Simulation summary

B2GP-PLYP-D3(BJ)//ωB97X-D3(BJ) predicts that the gas-phase dissociative ionization e⁻ + Ga(NMe3) → Ga + NMe3⁺ + 2 e⁻ (remark: not checked against measurements) has a 0 K thermochemical threshold energy of 8.27 eV.
B2GP-PLYP-D3(BJ)//ωB97X-D3(BJ) gives the ionizing collision of an electron with a free IrOF2 molecule producing IrOF + F⁺ + 2e (remark: not checked against measurements) a 0 K thermochemical threshold energy of 20.45 eV.
B2GP-PLYP-D3(BJ)//ωB97X-D3(BJ) predicts that the gas-phase dissociative ionization e⁻ + Hnacnac → CH3NHC(CH2)CHC(CH3)NCH3 + H⁺ + 2 e⁻ (parent molecule: N,N'-dimethyl-2,4-pentanediimine (enamine)) (remark: this method's mean absolute error is over its lab check's limit; spin-contaminated) has a 0 K thermochemical threshold energy of 17.33 eV.
PBE0-D3(BJ)//ωB97X-D3(BJ) gives the gas-phase ion-pair formation e⁻ + TaCl4(NHtBu) → TaCl4⁻ + NHtBu⁺ (rearranged) + e⁻ (remark: not checked against measurements; a ground state's spin is unsure) a 0 K thermochemical threshold energy of 6.55 eV.
r²SCAN-D4//ωB97X-D3(BJ) predicts that the gas-phase DEA reaction IrO2F2 + e⁻ → IrOF2⁻ + O (remark: not checked against measurements) has a 0 K thermochemical threshold energy of 0.93 eV.
CCSD(T)//ωB97X-D3(BJ) predicts that the ionizing collision of an electron with a free TiCl2Br molecule producing TiClBr + Cl⁺ + 2e (remark: not checked against measurements) has a 0 K thermochemical threshold energy of 17.43 eV.
CCSD(T)//ωB97X-D3(BJ) predicts that the gas-phase dissociative ionization e⁻ + MoOCl(OEt) → MoCl(OEt) + O⁺ + 2 e⁻ (remark: not checked against measurements; some of this molecule's thresholds have a large triples correction) has a 0 K thermochemical threshold energy of 20.36 eV.
B2GP-PLYP-D3(BJ)//ωB97X-D3(BJ) predicts that the gas-phase dissociative ionization e⁻ + InMe(iPr) → InMe⁺ + iPr + 2 e⁻ (remark: not checked against measurements) has a 0 K thermochemical threshold energy of 7.99 eV.
B2GP-PLYP-D3(BJ)//ωB97X-D3(BJ) gives the EI fragmentation AlH3(OH2) + e⁻ → [H2O]⁺ + AlH3 + 2e⁻ (gas phase) (remark: not checked against measurements) a 0 K thermochemical threshold energy of 13.21 eV.
PBE0-D3(BJ)//ωB97X-D3(BJ) gives the gas-phase DEA reaction SiCl4 + e⁻ → SiCl3⁻ + Cl (remark: not checked against measurements) a 0 K thermochemical threshold energy of 1.76 eV.
ωB97M-V//ωB97X-D3(BJ) predicts that dissociative electron attachment to gas-phase RuBr2 yielding Br⁻ and RuBr (remark: not checked against measurements) has a 0 K thermochemical threshold energy of -0.14 eV.
PBE0-D3(BJ)//ωB97X-D3(BJ) gives the gas-phase dissociative ionization e⁻ + Mo(NtBu)Cl2 → MoCl2⁺ + NtBu + 2 e⁻ (remark: not checked against measurements) a 0 K thermochemical threshold energy of 13.42 eV.
PBE0-D3(BJ)//ωB97X-D3(BJ) predicts that the gas-phase ion-pair formation e⁻ + GaCl3(SMe2) → GaCl2(SMe2)⁺ + Cl⁻ + e⁻ (remark: not checked against measurements) has a 0 K thermochemical threshold energy of 7.29 eV.
B2GP-PLYP-D3(BJ)//ωB97X-D3(BJ) gives the gas-phase ion-pair formation e⁻ + SiH2Et → SiHEt⁺ + H⁻ + e⁻ (remark: not checked against measurements) a 0 K thermochemical threshold energy of 10.36 eV.
PBE0-D3(BJ)//ωB97X-D3(BJ) predicts that the gas-phase ion-pair formation e⁻ + SnH(OMe)2 → Sn(OMe)2⁺ (rearranged) + H⁻ + e⁻ (remark: not checked against measurements) has a 0 K thermochemical threshold energy of 8.58 eV.
CCSD(T)//ωB97X-D3(BJ) gives the gas-phase dissociative ionization e⁻ + LaMe3 → LaMe2 + CH3⁺ + 2 e⁻ (remark: not checked against measurements) a 0 K thermochemical threshold energy of 12.51 eV.
B2GP-PLYP-D3(BJ)//ωB97X-D3(BJ) gives the gas-phase dissociative ionization e⁻ + ZrF(OH)2 → ZrF(OH)⁺ + OH + 2 e⁻ (remark: not checked against measurements) a 0 K thermochemical threshold energy of 12.43 eV.
ωB97M-V//ωB97X-D3(BJ) gives the gas-phase ion-pair formation e⁻ + Sn(OH)(dmap) → Sn(dmap)⁺ + OH⁻ + e⁻ (dmap: 1-dimethylamino-2-propoxo) (remark: not checked against measurements) a 0 K thermochemical threshold energy of 7.82 eV.
ωB97M-V//ωB97X-D3(BJ) gives the gas-phase ion-pair formation e⁻ + HfCp(NH2)2 → Hf(NH2)2⁺ + Cp⁻ + e⁻ (remark: not checked against measurements) a 0 K thermochemical threshold energy of 8.81 eV.
PBE0-D3(BJ)//ωB97X-D3(BJ) predicts that the gas-phase ion-pair formation e⁻ + GeMeEt → GeEt⁺ + CH3⁻ + e⁻ (remark: not checked against measurements) has a 0 K thermochemical threshold energy of 9.56 eV.
r²SCAN-D4//ωB97X-D3(BJ) predicts that the gas-phase dissociative ionization e⁻ + ZnEt(SiMe3) → ZnEt⁺ + SiMe3 + 2 e⁻ (remark: not checked against measurements) has a 0 K thermochemical threshold energy of 9.73 eV.
ωB97M-V//ωB97X-D3(BJ) predicts that the gas-phase dissociative electron attachment e⁻ + AlH(iBu) → Al(iBu) + H⁻ (remark: not checked against measurements) has a 0 K thermochemical threshold energy of 1.15 eV.
PBE0-D3(BJ)//ωB97X-D3(BJ) predicts that electron-impact ion-pair formation from gas-phase Ru(CO)2(PF3) producing Ru(CO)(PF3)⁻ and CO⁺ (remark: not checked against measurements) has a 0 K thermochemical threshold energy of 14.15 eV.
ωB97M-V//ωB97X-D3(BJ) predicts that the gas-phase dissociative ionization e⁻ + c-C4H8 → C4H7 (SMILES [CH]1CCC1) + H⁺ + 2 e⁻ (parent molecule: cyclobutane) has a 0 K thermochemical threshold energy of 17.65 eV.
B2GP-PLYP-D3(BJ)//ωB97X-D3(BJ) predicts that the gas-phase dissociative ionization e⁻ + GeH2(OMe)2 → GeH(OMe)2 + H⁺ + 2 e⁻ (remark: not checked against measurements) has a 0 K thermochemical threshold energy of 17.02 eV.
B2GP-PLYP-D3(BJ)//ωB97X-D3(BJ) gives the gas-phase dissociative electron attachment e⁻ + BH(OiPr) → B(OiPr) + H⁻ (remark: not checked against measurements) a 0 K thermochemical threshold energy of 1.87 eV.
B2GP-PLYP-D3(BJ)//ωB97X-D3(BJ) gives the gas-phase ion-pair dissociation e⁻ + SiOI → SiI⁺ + O⁻ + e⁻ (remark: not checked against measurements) a 0 K thermochemical threshold energy of 11.43 eV.
B2GP-PLYP-D3(BJ)//ωB97X-D3(BJ) gives the gas-phase electron-impact dissociative ionization e + TiF3(NH2) → TiF3⁺ + NH2 + 2e (remark: not checked against measurements) a 0 K thermochemical threshold energy of 12.91 eV.
B2GP-PLYP-D3(BJ)//ωB97X-D3(BJ) gives the gas-phase dissociative electron attachment e⁻ + ZnH2 → ZnH⁻ + H (remark: not checked against measurements) a 0 K thermochemical threshold energy of 2.53 eV.
ωB97M-V//ωB97X-D3(BJ) predicts that the gas-phase dissociative ionization e⁻ + WSF2 → WF2⁺ + S + 2 e⁻ (remark: not checked against measurements) has a 0 K thermochemical threshold energy of 13.85 eV.
B2GP-PLYP-D3(BJ)//ωB97X-D3(BJ) gives the gas-phase ion-pair formation e⁻ + [InI3]2 → InI3⁺ + InI3⁻ + e⁻ (remark: not checked against measurements) a 0 K thermochemical threshold energy of 8.01 eV.
B2GP-PLYP-D3(BJ)//ωB97X-D3(BJ) gives the gas-phase dissociative ionization e⁻ + SnCl3(acac) → SnCl3⁺ + acac + 2 e⁻ (acac: acetylacetonato) (remark: not checked against measurements) a 0 K thermochemical threshold energy of 11.90 eV.